Calculated properties

Crystal  Symmetry  System  Method  Remark  Result
monoclinic Hf<sub>2</sub>PtS<sub>3</sub>Se<sub>3</sub>  Cm, monoclinic  2D sheet, N = 2 layers  r2SCAN+rVV10  doubtful  CBM effective mass 0.97 m0
CrAlF6  P-31c  Hg substituting for Al, 1 in 6  GAM  -  net spin magnetisation per cell 17 μB; largest atomic spin magnetic moment 2.807 μB
orthorhombic Ge<sub>2</sub>Si<sub>2</sub>C  Imm2, orthorhombic  -  OFR2  doubtful: it includes the strain energy of another functional's geometry  formation energy per atom 0.36 eV/atom
monoclinic Pt<sub>4</sub>Pd<sub>3</sub>Al  C2/m, monoclinic  Cd dopant on an Al site, substitution level 1/4  r2SCAN meta-GGA  -  density of states within about 0.4 eV of the Fermi energy 0.972 states/eV per atom
TaNbVW  -  (110) surface slab, around 11 Å in thickness  HSE12s  -  density of states within about 0.2 eV of the Fermi energy 0.971 states/eV per atom
orthorhombic Cs<sub>2</sub>RbMnO<sub>4</sub>  Imm2, orthorhombic  (100) surface plane, t<sub>film</sub> = 6.3 Å  r2SCAN+rVV10  -  calculated electronic band gap 1.33 eV
orthorhombic Ga<sub>2</sub>AlN<sub>2</sub>P  Imm2, orthorhombic  (100) surface plane, t<sub>film</sub> = 10.2 Å  HSE06 hybrid DFT  -  VBM depth below vacuum 6.00 eV
trigonal WAlN<sub>2</sub>  P3m1, trigonal  neutral N self-interstitial, 32-atom host supercell, chemical potentials taken from the elemental phases  DFT (PBEsol)  -  E<sub>form</sub> 1.28 eV
tetragonal ordered Cd<sub>0.8</sub>Zn<sub>0.2</sub>S<sub>0.8</sub>Te<sub>0.2</sub>  I-4m2, tetragonal  -  DFT (PBEsol)  -  m<sub>h</sub>* (harmonic average over directions) 0.520 m0; polycrystalline shear modulus in the Voigt-Reuss-Hill approximation 17.93 GPa; Young's modulus (Voigt–Reuss–Hill average) 48.86 GPa; c<sub>11</sub> 91.03 GPa; c<sub>12</sub> 35.27 GPa
tetragonal Ni<sub>4</sub>AuGa<sub>3</sub>  P4/mmm, tetragonal  -  r2SCAN meta-GGA  -  unit-cell edge length a 3.938 Å; length of lattice vector c 6.417 Å
orthorhombic BaIrAs<sub>2</sub>  Cmcm, orthorhombic  -  r2SCAN+D3(BJ)  -  cell volume per atom 22.5 Å³/atom
monoclinic Ti<sub>8</sub>Si<sub>2</sub>C<sub>3</sub>N  Cm, monoclinic  -  HSEsol  -  density of states within about 0.4 eV of the Fermi energy 0.313 states/eV per atom; energy relative to the composition-weighted average of Ti<sub>4</sub>SiN<sub>2</sub> and Ti<sub>4</sub>SiC<sub>2</sub> in their Cmcm forms -8.061 meV atom⁻¹
tetragonal Sc<sub>5</sub>Co<sub>4</sub>Sn  P4/mmm, tetragonal  -  r2SCAN meta-GGA  doubtful: it relaxed to a cell whose proportions differ from the given one's by over 8%  formation energy per atom -0.39 eV/atom
L10 FeNi  P4/mmm  (110) surface, 5.2 Å film  EAM (force field)  -  specific surface energy 1.70 J m⁻²
MgH4O2I2  C2/m  S substituting for I, 1 in 6  r2SCAN+D3(BJ)  doubtful: it includes the strain energy of another functional's geometry  energy of substitution 2.16 eV
TaW2MoSe8  P-6m2  neutral Mo-on-W antisite, 36-atom cell, from the pure elements  r2SCAN+rVV10  -  E<sub>form</sub> -0.45 eV
orthorhombic MgRuIn<sub>2</sub>  Cmcm, orthorhombic  -  r2SCAN meta-GGA  -  unit-cell edge length a 3.445 Å; b lattice parameter 10.49 Å; length of lattice vector c 8.679 Å
FeRhPd  P4/nmm  (110) surface, 5.7 Å film  DFT (PBEsol)  -  magnetic moment 1.23 μB/atom
monoclinic Ta<sub>3</sub>W<sub>2</sub>Mo  P2/m, monoclinic  (100) surface plane, t<sub>film</sub> = 5.6 Å  DFT (PBEsol)  -  density of states within about 0.2 eV of the Fermi energy 0.959 states/eV per atom
monoclinic ordered PtS<sub>1.25</sub>Te<sub>0.75</sub>  Pm, monoclinic  2D sheet, N = 2 layers  TASK  doubtful  work function φ 4.18 eV
RbAuSe  Cmcm  (100) surface, 6.8 Å film  HISS  -  calculated smallest valence-to-conduction band gap at the same k-point 2.947 eV
trigonal RuRhCoAl  P3m1, trigonal  -  DFT (PBEsol)  without LO-TO splitting  maximum zone-center phonon frequency (no LO-TO splitting) 373 cm-1
tetragonal HfSnO<sub>4</sub>  I-4m2, tetragonal  neutral Hf vacancy, cell size N<sub>atoms</sub> = 30  DFT (PBEsol)  -  net spin magnetisation per cell 4 μB; largest atomic spin magnetic moment 0.466 μB
trigonal In<sub>6</sub>P<sub>5</sub>Sb  P3m1, trigonal  neutral P vacancy (site 3 of 5), cell size N<sub>atoms</sub> = 36  r2SCAN meta-GGA  -  mean radial shift ⟨Δr⟩ of the defect's first neighbours (negative if inward) -0.302 Å; maximum displacement of a host atom from its unrelaxed position 0.327 Å